Calculated properties

Al$_2$NiRu [P4/mmm, No. 123], +1% biaxial strain in the (100) plane / r2SCAN / density of states N(E) averaged over approximately E$_F$ ± 0.2 eV 0.213 states/eV per atom / ⟨v$_F$⟩ 6.602 10⁵ m/s / strain energy 3.051 meV atom⁻¹ / half-trace of the in-plane stress tensor (compression negative) 3.970 GPa
C$_{10}$H$_9$ClN$_2$O [P$\bar{1}$, No. 2] / HSE06+D3 / calculated bandgap energy 4.13 eV
AlIn$_3$P$_2$As$_2$ [P3m1, No. 156] / optB86b-vdW / formation energy -0.24 eV/atom
Ga$_2$BeSiN$_4$ [I$\bar{4}$2m, No. 121] / MS1 / m$_e$* 0.32 m₀